With DFT (PBEsol), we obtain for a niobium-on-zirconium substitution in tetragonal ZrTi$_{2}$CrN$_{4}$ in P4/mmm (site fraction 1/4) a lattice parameter a of 4.276 Å, a c-axis lattice parameter of 4.282 Å, an average bond length at the dopant site (6 nearest neighbors) of 2.118 Å and a per-atom volume change ΔV/V$_{0}$ of -1.011 %.